Calculated properties

C7H5BrTe2 (P21, monoclinic) was studied in v2-sregTM, where its calculated band gap equals 0.48 eV.

Within r²SCAN+D3(BJ), HfZr3STe7 (P3m1) (at 3 GPa) is found to have a calculated band gap of 0.00 eV.

Within mBEEF, Ba2GaSe (Cmcm, orthorhombic) is found to have a calculated band gap of 0.00 eV.

Within DFT (LDA), Br2GeH2 (C2/c, monoclinic) is found to have a calculated band gap of 3.83 eV.

Within OFR2, TiGeO4 (I-4m2) is found to have a calculated band gap of 2.60 eV.

Within HSE12s, Cu3NiTi2 (Cmmm, orthorhombic) (using the Ti2Cu3Al cell parameters) (remark: doubtful: it relaxed to a cell whose proportions differ from the given one's by over 8%) is found to have a calculated band gap of 0.00 eV.

CInY2 (P63/mmc, hexagonal) was studied in HISS, where its calculated band gap equals 0.00 eV.

Within DFT-PBEsol, ordered MnS0.25Se0.75 (Amm2, orthorhombic) (using the Zn4SSe3 cell parameters) is found to have a calculated band gap of 0.00 eV.

BaO6Ru2Sr (P3m1, trigonal) was studied in DFT-PBEsol, where its calculated band gap equals 0.00 eV.

Within evGW0@r²SCAN, Mg4Mo3N8W (Imm2, orthorhombic) ((001)-plane biaxial strain: -2%) is found to have a calculated band gap of 1.23 eV.

Within r²SCAN+D3(BJ), F4Si (C2/c, monoclinic) ((001)-plane biaxial strain: +2%) is found to have a calculated band gap of 8.91 eV.

Within vdW-DF2, AuCoS2 (C2/c, monoclinic) is found to have a calculated band gap of 0.00 eV.

C4H9PO4Te (Pc) was studied in DD-r²SCANH, where its calculated band gap equals 5.82 eV.

C2H2BClF3N (P-1, triclinic) (external pressure of 1.5 GPa) was studied in DFT (LDA), where its calculated band gap equals 4.33 eV.

BiGa4P3 (I-42m, tetragonal) was studied in DFT-HSE06, where its calculated band gap equals 1.29 eV.

B1-MoN was studied in DFT-HSE06, where its calculated band gap equals 0.00 eV. When it is measured, the band gap is 0 eV (B1, a metal, no gap).

Within DFT-PBEsol, Cu3Fe6Ni2Pd (P4/mmm, tetragonal) ((001)-plane biaxial strain: -0.75%) is found to have a calculated band gap of 0.00 eV.

Within DFT-PBEsol, W2Ir3Co3 (P-6m2) (+0.75% biaxial strain in the (11-20) plane) is found to have a calculated band gap of 0.00 eV.

Within DFT-HSE06, Cd4MgS4Te (R3m, rhombohedral) (uniaxial [0001] strain of +1.2%) is found to have a calculated band gap of 0.76 eV.

Fe3CoN4 (P-43m) (+1.5% biaxial strain in the (001) plane) was studied in DFT-HSE06, where its calculated band gap equals 0.00 eV.

Co4FeNi2 (R3m, rhombohedral) was studied in MGGAC, where its calculated band gap equals 0.00 eV.

Within r²SCAN+rVV10, GeTa7 (Pm-3, cubic) is found to have a calculated band gap of 0.00 eV.

S6SnZr2 (P-3m1, trigonal) was studied in CAM-B3LYP, where its calculated band gap equals 4.53 eV.

Within DFT-HSE06, CoRh2Sn (I4/mmm, tetragonal) is found to have a calculated band gap of 0.00 eV.

Within PBEsol+SOC, HfMo2 (Fd-3m, cubic) is found to have a calculated band gap of 0.00 eV. As measured, HfMo2 (hP24 (Ni2Mn type), P63/mmc) has a band gap of 0 eV (a metal, no gap).

Ge2NiPd2Ti (P-4m2, tetragonal) was studied in DFT (LDA), where its calculated band gap equals 0.00 eV.

Within DFT (LDA), ordered Cd0.6Zn0.4S (I-4m2, tetragonal) is found to have a calculated band gap of 1.46 eV.

BaKP (F-43m, cubic) was studied in GW (G₀W₀@r²SCAN), where its calculated band gap equals 2.00 eV.

Within DFT-PBEsol, Mn2Pt2PdNi (P4mm) is found to have a calculated band gap of 0.00 eV.

CsRb3P2F10 (Pmm2) was studied in DFT-r2SCAN, where its calculated band gap equals 4.99 eV.

Within DFT (LDA), Mn2IrCo2PdGa2 (P-4m2) (at 8 GPa) is found to have a calculated band gap of 0.00 eV.

Within DFT-PBEsol, Mg5PbSSe5 (R3, rhombohedral) is found to have a calculated band gap of 1.47 eV.